Calculated properties

TaAl₃ (space group P4/mmm) by GGA-PBE -> E_form -0.1 eV atom⁻¹ [measured: TaAl3 (I4/mmm): formation enthalpy -26.1 kcal/mol (298 K)]